Task: estimate the transition-state theory on HSE06-D3(BJ)//r²SCAN+rVV10 result for the ligand transfer F* + BBr3 → Br* + BFBr2, which hands Br to a top Ga atom (originally bonded to 5 F) on GaF3(01-12) at its fivefold site (2.01 nm² cell) (remark: r2SCAN+rVV10 missed its lab check on barriers; a lower path may exist; the products lie above the transition state; the saddle may be that of another motion).
Answer: common logarithm of the elementary-step rate constant in s⁻¹ at 150 °C, referenced to the adsorbed state 10.8, common logarithm of the elementary-step rate constant in s⁻¹ at 250 °C, referenced to the adsorbed state 11.2 and common logarithm of the elementary-step rate constant in s⁻¹ at 350 °C, referenced to the adsorbed state 11.5